DFT results

crystal	symmetry	functional	result
NiCuAl	P3m1	r2SCAN meta-GGA	root-mean-square Fermi velocity 7.06 10⁵ m/s
Ir$_{3}$Si	I4/mcm	r2SCAN meta-GGA	root-mean-square Fermi velocity 2.35 10⁵ m/s; plasma frequency along a 2.44 eV; plasma frequency along b 2.44 eV; plasma frequency along c 2.82 eV